Simulation summary

- Ba₂SrMg₂As₄ [C2/m]: PBEsol+D3(BJ) (remark: doubtful: it includes the strain energy of another functional's geometry) excess enthalpy over a mechanical mixture of C2/m Ba₃Mg₂As₄ and C2/m Sr₃Mg₂As₄ -12.68 meV per atom